SCAN predicts that Ti3W in Amm2 has a N(E) within ~0.2 eV of E_F of 1.454 states/eV per atom and a mean magnitude of the group velocity on the Fermi surface of 2.533 10⁵ m/s.
optB88-vdW predicts that Pb₂CdSeTe₂ in No. 44 has a N(E) within ~0.2 eV of E_F of 0.097 states/eV per atom.
r2SCAN+SOC gives the Ti-Rh-Cu compound TiRh₂Cu in No. 123 a N(E) within ~0.2 eV of E_F of 0.892 states/eV per atom and a mean magnitude of the group velocity on the Fermi surface of 2.754 10⁵ m/s.
WC gives the W-Pt compound WPt₃ in No. 139 a N(E) within ~0.2 eV of E_F of 0.698 states/eV per atom and a mean magnitude of the group velocity on the Fermi surface of 4.204 10⁵ m/s.
DFT-LDA predicts that TiWSi in P4/nmm has a N(E) within ~0.2 eV of E_F of 0.653 states/eV per atom.
optB86b-vdW predicts that the Ta-W-Nb compound Ta₂W₄Nb in No. 166 has a N(E) within ~0.2 eV of E_F of 0.544 states/eV per atom.
LDA+U gives dysprosium manganese silicide (DyMn₂Si₂) in No. 139 (remark: doubtful: the cell isn't fully relaxed) a N(E) within ~0.2 eV of E_F of 1.603 states/eV per atom, a spin polarization around the Fermi energy of -56.62 % and a largest on-site spin moment of 4.461 μ_B.
rev-vdW-DF2 gives the Ca-Pd-Cu compound Ca₂Pd₂Cu in No. 71 a N(E) within ~0.2 eV of E_F of 0.349 states/eV per atom.
DFT (r2SCAN) gives beta-zirconium monosilicide a N(E) within ~0.2 eV of E_F of 0.269 states/eV per atom, a mean magnitude of the group velocity on the Fermi surface of 5.139 10⁵ m/s, a polarization-averaged intraband plasma energy of 3.644 eV and a ρ × λ (directional average) of 23.73 10⁻¹⁶ Ω m².
DFT-LDA gives the Ti-V-Mo-Co compound TiVMoCo in No. 216 a N(E) within ~0.2 eV of E_F of 0.651 states/eV per atom and a mean magnitude of the group velocity on the Fermi surface of 2.535 10⁵ m/s.
HSEsol gives Ga₂AlN₂P in No. 156 (-1% isotropic strain within the (11-20) plane) a N(E) within ~0.2 eV of E_F of 0.039 states/eV per atom.
WC predicts that WC-type molybdenum phosphide has a N(E) within ~0.2 eV of E_F of 0.407 states/eV per atom and a mean magnitude of the group velocity on the Fermi surface of 6.009 10⁵ m/s.
MS2 gives In4NAs3 in Amm2 (-0.75% biaxial strain in the (001) plane) a N(E) within ~0.2 eV of E_F of 0.146 states/eV per atom.
hybrid DFT (HSE06) predicts that zirconium aluminum silicide (Zr₂AlSi₂) in No. 71 has a N(E) within ~0.2 eV of E_F of 0.358 states/eV per atom.
r2SCAN-L predicts that lithium platinum antimonide (Li₂PtSb) in No. 216 has a N(E) within ~0.2 eV of E_F of 0.314 states/eV per atom and a mean magnitude of the group velocity on the Fermi surface of 7.979 10⁵ m/s.
revTPSS predicts that hafnium niobium phosphide (HfNbP) in No. 189 has a N(E) within ~0.2 eV of E_F of 0.966 states/eV per atom.